crystal; symmetry; case; method; result
Al2B3N5; Imm2, #44; -1% biaxial strain in the (001) plane; DFT-r2SCAN; "maximum first-shell bond length around aluminum 1.866 angstrom; lattice strain Δd/d_0 of the (001) planes 0.668 %"
AlGa2Te3; C2/m, #12; +1.2% uniaxial strain along [010]; r²SCAN+D3(BJ); "maximum first-shell bond length around aluminum 2.658 angstrom; average Poisson strain -0.364 %"
Ag2AlGaTe6Zn2; P1, #1; at 3 GPa; DFT-HSE06; "maximum first-shell bond length around aluminum 2.641 angstrom; relative volume variation -5.616 %"
AlIn4N5; Imm2, #44; +1.2% uniaxial strain along [010]; DFT-r2SCAN; "maximum first-shell bond length around aluminum 1.977 angstrom; average Poisson strain -0.392 %"
Al2Ru; Fddd, #70; +0.5% biaxial strain in the (100) plane; DFT-r2SCAN; "maximum first-shell bond length around aluminum 2.738 angstrom; lattice strain Δd/d_0 of the (100) planes -0.247 %"
AlFe2Zr2; Immm, #71; -1.5% uniaxial strain along [100]; DFT-r2SCAN; "maximum first-shell bond length around aluminum 2.526 angstrom; average Poisson strain 0.559 %"
Al4PtRh3; Pmmm, #47; at 3 GPa; DFT-r2SCAN; "maximum first-shell bond length around aluminum 3.177 angstrom; relative volume variation -1.373 %"
AlBN2; Pm, #6; at 2.5 GPa; r²SCAN+rVV10; "maximum first-shell bond length around aluminum 1.963 angstrom; relative volume variation -2.455 %"
Sc2AlN3; Immm; +1.2% uniaxial strain along [010]; DFT-HSE06; "maximum first-shell bond length around aluminum 2.243 angstrom; average Poisson strain -0.282 %"
Al3InSb4; Pmm2, #25; -0.8% uniaxial strain along [100]; DFT-r2SCAN; "maximum first-shell bond length around aluminum 2.692 angstrom; average Poisson strain 0.200 %"
Al3GaN3P; Amm2, #38; at 6 GPa; DFT-r2SCAN; "maximum first-shell bond length around aluminum 1.999 angstrom; relative volume variation -3.490 %"
Ag2Al2Cu3; C2/m, #12; -3% uniaxial strain along [001]; DFT-r2SCAN; "maximum first-shell bond length around aluminum 3.033 angstrom; average Poisson strain 1.445 %"
InAl3P2Sb2; Cm; +1% biaxial strain in the (001) plane; DFT-HSE06; "maximum first-shell bond length around aluminum 2.689 angstrom; lattice strain Δd/d_0 of the (001) planes -0.798 %"
AlCo5Ta2; C222, #21; +1.2% uniaxial strain along [100]; DFT-r2SCAN; "maximum first-shell bond length around aluminum 2.752 angstrom; average Poisson strain -0.271 %"
Al2As5BGaIn; Cm, #8; +2% biaxial strain in the (001) plane; DFT-HSE06; "maximum first-shell bond length around aluminum 2.515 angstrom; lattice strain Δd/d_0 of the (001) planes -1.579 %"
Al3InS6; Cm, #8; +1% biaxial strain in the (001) plane; DFT-r2SCAN; "maximum first-shell bond length around aluminum 2.329 angstrom; lattice strain Δd/d_0 of the (001) planes -0.430 %"